Calculated properties

zinc oxide, P-for-O substitution, charge-neutral paramagnetic centers with 1 unpaired electron, N_def = 1×10^20 cm^-3 by r²SCAN + T-matrix and Boltzmann transport (remark: this method missed its lab check; leaves out scattering by the defect's spin or reorientation; the change in the bonds probably reaches beyond the atoms calculated; the longest shear waves are probably too slow) -> mean phonon-defect scattering rate from the mass change alone (0.5 THz) 0.00063 ns⁻¹, mean phonon-defect scattering rate from the mass change alone (1 THz) 0.0092 ns⁻¹
the aqueous cleavage of the Si-N bond of Si(NH2)3-NH2 (a cluster model of silicon nitride) by water (helped by H2PO4⁻), 3 further explicit waters, etchant at 1 mol/L, associative path by ωB97M-V/C-PCM//B3LYP-D4 (remark: this method missed its lab check) -> Gibbs energy of the third intermediate relative to the separated reactants (adduct, 25 °C) 35.2 kJ/mol, Gibbs energy of the fourth intermediate relative to the separated reactants (adduct, 25 °C) 31.5 kJ/mol, Gibbs energy of the fifth intermediate relative to the separated reactants (adduct, 25 °C) 13.2 kJ/mol, Gibbs energy of the sixth intermediate relative to the separated reactants (adduct, 25 °C) -23.3 kJ/mol, Gibbs energy of the sixth transition state relative to the separated reactants (Si-O breaks and H transfer, 25 °C) 24.8 kJ/mol, Gibbs energy of the seventh intermediate relative to the separated reactants (adduct, 25 °C) -32.8 kJ/mol
amorphous In-Ga-Zn oxide (In:Ga:Zn = 3:2:1), O atom (neighbours Ga at 1.83 Å (which has 4 O), In at 2.18 Å (5 O), In at 2.21 Å (5 O); 2.43 Å from the defect) at interstitial H (charge -1; as H on metal; nearest metals Ga at 1.6 Å, In at 2.5 Å, In at 2.7 Å, Ga at 3.2 Å and Ga at 3.3 Å) by r²SCAN ΔSCF (remark: not checked against measurements; a learned potential made the glass; usually not the lowest form at this charge; includes a lasting rearrangement of the glass; without the cell's charged background, about 0.2 eV higher per unit of positive charge) -> core-level O 1s binding-energy shift (relative to its element's mean in the defect-free film) 0.01 eV
amorphous indium-gallium oxide (1:1 In:Ga), 13 O atoms (those within 4 Å of the defect) at an O vacancy holding two H (charge 0; as two H on metals; the missing O was bonded to 1 In and 2 Ga; nearest metals Ga at 1.9 Å, Ga at 2.0 Å, In at 2.2 Å, In at 3.5 Å and Ga at 3.7 Å) by DFT (r2SCAN) (remark: not checked against measurements; a learned potential made the glass) -> mean initial-state O 1s binding-energy shift (relative to the same atoms without the defect) 0.00 eV
gas-phase dissociation SnCp(OH)⁺ → SnCp + OH⁺ by ωB97M-V//ωB97X-D3(BJ) (remark: not checked against measurements) -> dissociation energy at 0 K 9.01 eV
amorphous indium gallium zinc oxide (In:Ga:Zn = 3:1:2 in atomic ratio) with interstitial hydrogen by DD-PBE0 (remark: a learned potential made the glass; not checked against measurements; some of its traps are shallow in r2SCAN, and may ionise in a larger cell) -> standard deviation over sites of the transition level (+1/-1) 0.26 eV, standard deviation over sites of the transition level (+1/-1, after any downhill hop at each charge) 0.25 eV
amorphous ZrO2 network, one H2O molecule, most favorable site in one cell, center to nearest glass atom 1.54 Å before insertion, shortest contact after insertion 1.49 Å for H–O by rev-vdW-DF2 on r²SCAN+rVV10 geometries (remark: not checked against measurements; a learned potential made the glass; bonds of the glass change; for the intact gas, which may also react with the glass) -> solution energy (from the free gas, negative if bound) -0.67 eV
cassiterite (tin dioxide), Cu interstitial, at the global minimum of its migration energy profile by DFT (PBEsol) (remark: not checked against measurements) -> relaxation volume (charge +1, Fermi level at the valence band top) 10.7 Å³, relaxation volume (charge +1, Fermi level at the conduction band bottom) 19.3 Å³